Calculated properties

DFT (LDA) run on IrO₄Pt (space group Cmmm, No. 65), F substituting for O (next to 1 Ir and 2 Pt), 1 in 16 (remark: doubtful: it includes the strain energy of another functional's geometry) finished: substitutional energy = 0.46 eV
DFT (LDA) run on tiemannite (HgSe), (110) surface plane, 8.7 Å film (remark: doubtful: it includes the strain energy of another functional's geometry) finished: surface energy γ = 0.30 J m-2